First-principles data

Calculations on a surface O atom (bonded to Sn, and to W of the adsorbate; 0.1 Å above the adsorbate-free surface's top heavy atom) beside the adsorbed product of the step O-H* + WF6 → O-WF5* + HF on hydroxylated rutile SnO2(110), with 4.7 terminal OH and 4.7 bridging OH per nm² (coverage 0.78 per nm²) with r2SCAN+rVV10 (remark: the product may have lower forms) yield a bond length O-Sn of 2.07 Å and a bond length O-W (to the adsorbate) of 1.78 Å.